DFT results

With optB88-vdW, we obtain for WPtAg (space group P4/nmm) (+2.4% biaxial strain in the (001) plane) a V/N of 16.9 Å³/atom.

Calculations on CuAl2AsTe2 (space group I-4m2) with LDA+U (remark: without LO-TO splitting) yield a highest-frequency Γ mode without LO–TO splitting of 370 cm^-1.

Calculations on tetragonal Cu₂GaAlSe₄ (space group I-4, #82) (+1.8% shear strain between [110] and [001]) with PBEsol yield an E(ε) − E(0) of 0.895 meV atom⁻¹ and a shearing stress of 0.745 GPa.

Calculations on tetragonal Au₄Cu (space group I4/mmm, #139) with r2SCAN+D4+SOC yield a density of states within about 0.2 eV of the Fermi energy of 0.296 states/eV per atom.

With AM05, we obtain for hexagonal Ti₄AuGaC₂ (space group P-6m2, #187) a formation energy from the elements of -0.74 eV atom⁻¹.

Calculations on monoclinic Na₂LiTaSSe₃ (space group Cm, #8) with PBEsol (remark: doubtful) yield a mh* (harmonic average over directions) of 3.153 mₑ.

With PBEsol, we obtain for orthorhombic SrCaHf₂O₆ (space group Pmc2₁, #26) (remark: without LO-TO splitting) a highest-frequency Γ mode without LO–TO splitting of 789 cm^-1.

With r²SCAN, we obtain for tetragonal BaRu₂C₂ (space group I4/mmm, #139) a density of 7.356 g/cm3, a nearest-neighbor distance averaged over all atoms of 2.323 angstrom, a lattice parameter a of 3.808 angstrom, a lattice constant c of 11.32 angstrom and an avg. NN distance at the Ru site (4 neighbors) of 2.057 angstrom.